Simulation summary

Ge5Te4I2 (space group C2) was studied in a switching path, where its intrinsic ferroelectric switching field Esw equals 0.5 MV/cm.
CsAs2F7 (space group C2) was studied in a switching path (energies and Berry phases in r2SCAN), where its intrinsic ferroelectric switching field Esw equals 29.1 MV/cm.
LaLi3As2 (space group P-3m1) was studied in a symmetry test for polarity (on r2SCAN+rVV10's structure), where its intrinsic ferroelectric switching field Esw equals 0.0 MV/cm.
Within a symmetry test for polarity (on r2SCAN's structure), TiAlKO4 (space group I-4) is found to have an intrinsic ferroelectric switching field Esw of 0.0 MV/cm.
Within a switching path (energies and Berry phases in r2SCAN+U), WO3 (space group R3c) is found to have an intrinsic ferroelectric switching field Esw of 6.6 MV/cm.